According to r²SCAN, Al2O3 (space group R-3c) (corundum-type structure, in tension along [2-1-13], other stresses relaxed) has a length of the most stretched Al–O bond at 0% tensile strain of 1.967 Å, a length of the most stretched Al–O bond at 1% tensile strain of 1.984 Å, a length of the most stretched Al–O bond at 2.5% tensile strain of 2.014 Å, a length of the most stretched Al–O bond at 5% tensile strain of 2.076 Å, a length of the most stretched Al–O bond at 7.5% tensile strain of 2.163 Å and a length of the most stretched Al–O bond at 8.8% tensile strain of 2.239 Å.